Calculated properties

formula & symmetry & case & theory & remark & result \\
\hline
manganese rhodium selenide (Mn2RhSe4) & Cm & 300 K & DFT (r2SCAN) & metallic, and in good metals electrons carry most of the heat; the lattice part leaves out scattering by electrons, so may be too high & phononic part of the thermal conductivity for heat flow along the crystallographic a axis 1.4 W/mK; phonon thermal conductivity along b 2.5 W/mK; LTC along the c-axis 1.6 W/mK \\
LaP5 & P21/m & at 600 K & DFT (r2SCAN) & - & lattice heat conductivity 1.3 W/mK; κ_L (isotopically pure) 1.3 W/mK; phonon thermal conductivity κ_ph in grains of size 100 nm 1.1 W/mK; thermal diffusivity due to phonons 0.71 mm²/s; heat capacity at constant volume (C_v) 1.82 MJ/(m³ K); heat-capacity-weighted phonon–phonon linewidth in per cent of frequency 3.7 \\
zinc tin oxide (Zn2SnO4) & Cmmm & 300 K & DFT (r2SCAN) & - & phononic part of the thermal conductivity for heat flow along the crystallographic a axis 12 W/mK; phonon thermal conductivity along b 9.5 W/mK; LTC along the c-axis 18 W/mK \\
alpha-BeCl2 & - & 300 K & r2SCAN+rVV10 & - & lattice heat conductivity 4.8 W/mK; κ_L (isotopically pure) 5.0 W/mK; phonon thermal conductivity κ_ph in grains of size 100 nm 4.0 W/mK; thermal diffusivity due to phonons 3.1 mm²/s; heat capacity at constant volume (C_v) 1.56 MJ/(m³ K); heat-capacity-weighted phonon–phonon linewidth in per cent of frequency 2.8 \\
GaAl2As3 & Cc & at 600 K & DFT (r2SCAN) & - & lattice heat conductivity 18 W/mK; κ_L (isotopically pure) 18 W/mK; phonon thermal conductivity κ_ph in grains of size 100 nm 7.3 W/mK; thermal diffusivity due to phonons 10 mm²/s; heat capacity at constant volume (C_v) 1.76 MJ/(m³ K); heat-capacity-weighted phonon–phonon linewidth in per cent of frequency 0.89 \\
Hf2N2Se & P-3m1 & 600 K & DFT (r2SCAN) & - & phononic part of the thermal conductivity for heat flow along the crystallographic a axis 8.4 W/mK; phonon thermal conductivity along b 8.4 W/mK; LTC along the c-axis 3.6 W/mK \\
marcasite-type FeSe2 & Pnnm & 600 K & DFT (r2SCAN) & - & lattice heat conductivity 14 W/mK; κ_L (isotopically pure) 15 W/mK; phonon thermal conductivity κ_ph in grains of size 100 nm 10 W/mK; thermal diffusivity due to phonons 5.6 mm²/s; heat capacity at constant volume (C_v) 2.46 MJ/(m³ K); heat-capacity-weighted phonon–phonon linewidth in per cent of frequency 0.56 \\
Ba3CaSi2 & Ibam & at 600 K & DFT (r2SCAN) & - & lattice heat conductivity 0.58 W/mK; κ_L (isotopically pure) 0.58 W/mK; phonon thermal conductivity κ_ph in grains of size 100 nm 0.51 W/mK; thermal diffusivity due to phonons 0.53 mm²/s; heat capacity at constant volume (C_v) 1.10 MJ/(m³ K); heat-capacity-weighted phonon–phonon linewidth in per cent of frequency 6.1 \\
Zr-Fe-Pd-Bi compound Zr2FePdBi2 & I-42d & 600 K & DFT (r2SCAN) & - & lattice heat conductivity 3.2 W/mK; κ_L (isotopically pure) 3.2 W/mK; phonon thermal conductivity κ_ph in grains of size 100 nm 2.3 W/mK; thermal diffusivity due to phonons 1.7 mm²/s; heat capacity at constant volume (C_v) 1.93 MJ/(m³ K); heat-capacity-weighted phonon–phonon linewidth in per cent of frequency 1.5 \\
Sr2VO4Cl & Pbcm & 300 K & DFT (r2SCAN) & - & phononic part of the thermal conductivity for heat flow along the crystallographic a axis 1.8 W/mK; phonon thermal conductivity along b 2.5 W/mK; LTC along the c-axis 2.0 W/mK \\
AuOF & R-3 & 600 K & DFT (r2SCAN) & - & lattice heat conductivity 1.3 W/mK; κ_L (isotopically pure) 1.3 W/mK; phonon thermal conductivity κ_ph in grains of size 100 nm 0.98 W/mK; thermal diffusivity due to phonons 0.58 mm²/s; heat capacity at constant volume (C_v) 2.16 MJ/(m³ K); heat-capacity-weighted phonon–phonon linewidth in per cent of frequency 5.0 \\
silver iron aluminum oxide (Ag2FeAlO4) & P-3m1 & 300 K & r2SCAN+U & - & phononic part of the thermal conductivity for heat flow along the crystallographic a axis 26 W/mK; phonon thermal conductivity along b 26 W/mK; LTC along the c-axis 26 W/mK \\
ZnCO3 & Pnma & at 600 K & DFT (r2SCAN) & - & phononic part of the thermal conductivity for heat flow along the crystallographic a axis 1.8 W/mK; phonon thermal conductivity along b 1.9 W/mK; LTC along the c-axis 1.9 W/mK \\
lanthanum tungsten oxide (La2W2O9) & P-1 & 300 K & DFT (r2SCAN) & - & phononic part of the thermal conductivity for heat flow along the crystallographic a axis 2.0 W/mK; phonon thermal conductivity along b 1.5 W/mK; LTC along the c-axis 1.8 W/mK \\
barium strontium telluride (BaSrTe4) & P4/nbm & 300 K & r2SCAN+rVV10 & - & phononic part of the thermal conductivity for heat flow along the crystallographic a axis 1.6 W/mK; phonon thermal conductivity along b 1.6 W/mK; LTC along the c-axis 1.4 W/mK \\
manganese scandium tin oxide (MnSc2SnO6) & R3 & 300 K & r2SCAN+U & - & phononic part of the thermal conductivity for heat flow along the crystallographic a axis 9.1 W/mK; phonon thermal conductivity along b 9.1 W/mK; LTC along the c-axis 9.4 W/mK \\